DFT results

| crystal | symmetry | system | theory | remark | work function φ [eV] |
|---|---|---|---|---|---|
| RuY₂Ca (110) surface | P4/mmm, #123 | 12.0 Å thick film | HISS | - | 3.13 |
| Hf₅YN₆ (010) surface | C2/m, #12 | 9.6 Å thick film | vdW-DF-cx | - | 2.98 |
| Ti₆CBi₂ (101) surface | I4/mmm, #139 | 4.8 Å thick film | GGA-PBEsol | - | 4.03 |
| Pt7Au2 | P-31m | (0001) surface, 20.6 Å film | vdW-DF-C09 | - | 5.93 |
| ZnRh₅W₄ (110) surface | P4/mmm, #123 | 7.8 Å thick film | HISS | - | 4.68 |
| Ca2LaAu2 | P4/mbm | (100) surface, 11.8 Å film | r2SCAN+SOC | - | 2.95 |
| NiPtFe₂ (100) surface | I4/mmm, #139 | 7.3 Å thick film | GGA-PBEsol | - | 4.87 |
| Al₅In (110) surface | P4/mmm, #123 | 8.3 Å thick film | HSE06 | - | 4.24 |
| Pd₈Pt₂Rh (001) surface | C2/m, #12 | 17.7 Å thick film | GGA-PBEsol | - | 5.01 |
| IrYb (110) surface | Pm-3m, #221 | 6.9 Å thick film | r²SCAN | - | 3.88 |
| W₂N₃ | - | nanosheet | HSE06 | - | 7.38 |
| NbV2Ga2 | - | (001) film, about 10 Å thick ({110} on the underlying tetragonal axes) | LDA | - | 3.42 |
| Ga₂In₂La₃ (010) surface | C2/m, #12 | 6.2 Å thick film | HSE06 | - | 3.25 |
| Mn₃N₂ (0001) surface | R-3c, #167 | 9.1 Å thick film | PBEsol+SOC | doubtful: the result may owe much to the strain of another method's geometry | 5.14 |
| Zn₆Mg₆Ca (10-11) surface | P6/mmm, #191 | 4.2 Å thick film | GGA-PBEsol | - | 3.65 |
| Al₂RhNb (110) surface | P4/mmm, #123 | 4.1 Å thick film | r2SCAN+D3(BJ)-ATM | - | 4.29 |
| Cr₄Mo₃V₂ (10-10) surface | P-3m1, #164 | 14.5 Å thick film | SCAN+rVV10 | - | 4.17 |
| Rh₂Ir | - | film, in (001) orientation,, about 11 Å thick, with copper in place of the outermost iridium | HSE06 | - | 4.88 |
| AlRu₄Ta₂Ti (11-20) surface | R-3m, #166 | 10.9 Å thick film | HSE06 | - | 4.70 |
| Co₅Cr (010) surface | Amm2, #38 | 7.4 Å thick film | r²SCAN | doubtful | 4.43 |
| Nb2Pt | I4/mcm | (101) surface, 8.0 Å film | r2SCAN+D3(BJ)-ATM+SOC | - | 4.27 |
| PtNi (11-20) surface | P3m1, #156 | 4.0 Å thick film | r²SCAN | - | 4.66 |
| Al₂Ga₂Eu (100) surface | I4/mmm, #139 | 4.2 Å thick film | GGA-PBEsol | - | 4.05 |
| TiTe | P4/nmm | sheet, 3 layers | HSE06+D3(BJ) | - | 3.82 |